Simulation summary

Within r2SCAN+rVV10, NaAgSbBr6 in P312, trigonal is found to have a Drude plasma frequency of 1.06 eV, a root mean square (RMS) electron velocity on the Fermi surface of 1.54 ×10⁵ m/s, a bulk resistivity × electron mean free path of 72.1 ×10⁻¹⁶ Ω m², a lowest free-carrier plasma energy of 0.96 eV, a highest plasma frequency ωp in any direction of 1.24 eV and a best-axis ρλ of 57.0 ×10⁻¹⁶ Ω m². Within r2SCAN, TaNbO4 in I41md, tetragonal is found to have a ΔHf of -2.80 eV/atom. rhombohedral FeF3 in R-3c, rhombohedral was studied in r2SCAN+U, where its elastic modulus c11 equals 65.1 GPa, its elastic modulus c12 equals -26.7 GPa, its elastic modulus c13 equals 23.2 GPa, its elastic modulus c33 equals 105 GPa, its elastic modulus c44 equals 55.1 GPa and its elastic modulus c14 equals -26.1 GPa. Within r2SCAN+rVV10, Hg(IO3)2 in P21, monoclinic is found to have an average Bader volume per Hg atom of 18.2 Å^3, an average Bader volume per I atom of 15.9 Å^3 and an average Bader volume per O atom of 14.9 Å^3. C6H16Cl4N2Pb in P21/c, monoclinic was studied in r2SCAN+rVV10, where its effective mass of electrons in the layer plane equals 0.41 m₀, its DOS effective mass md* of the conduction band equals 1.2 m₀, its CB effective density of states at room temperature equals 3.4e+19 cm^-3, its energy of the next conduction band above the lowest one equals 0.32 eV, its hole eff. mass equals 0.68 m₀ and its mh* (∥ layers) equals 0.46 m₀. K2AgIrBr6 in R-3, rhombohedral was studied in r2SCAN with spin–orbit coupling, where its valence-band spin-splitting energy equals 0.00 meV, its α (VB spin splitting) equals 0.00 eV Å, its CB spin splitting equals 0.00 meV and its spin-splitting coefficient α for conduction electrons equals 0.00 eV Å. Within r2SCAN+U, CuCdCr4O8 in I-4m2 is found to have a Vzz at the Cr nucleus of -1.77 ×10²¹ V/m², an electric field gradient asymmetry η at the chromium nucleus of 0.30, an unsigned quadrupole coupling constant (QCC) of Cr of 6.40 MHz and a highest ν_NQR(Cr) of 3.25 MHz. Within r2SCAN, Sc3Ti2NbN6 in C2/m, monoclinic is found to have a L* of 70, a CIELAB a* (+ red, − green) of 17, a b* (CIELAB color) of 34 and a C*ab of 38. Cs3Tl3VBr8 in R-3m, rhombohedral was studied in r2SCAN+U+rVV10, where its volume per atom equals 41.4 Å3/atom. Na2Ni2PtO6 in C2/m was studied in r2SCAN+U shifted to the HSE06 gap, where its principal refractive index at 589 nm (axis inclined 7° to c) equals 2.17, its b-axis refractive index at 589 nm equals 2.85 and its index of refraction at 589 nm approximately perpendicular to the bc-plane equals 3.23. sodalite-type Sr4Al6O12(SO4) in I-43m, cubic was studied in r2SCAN, where its Vzz at the Sr nucleus equals 8.03 ×10²¹ V/m², its electric field gradient asymmetry η at the strontium nucleus equals 0.00, its unsigned quadrupole coupling constant (QCC) of Sr equals 59.2 MHz, its highest ν_NQR(Sr) equals 9.87 MHz, its Vzz at the Al nucleus equals 1.07 ×10²¹ V/m² and its electric field gradient asymmetry η at the aluminum nucleus equals 0.00. Within r2SCAN+rVV10, CsPb2F5 in I4/mmm, tetragonal is found to have a volume per atom of 18.6 Å3/atom.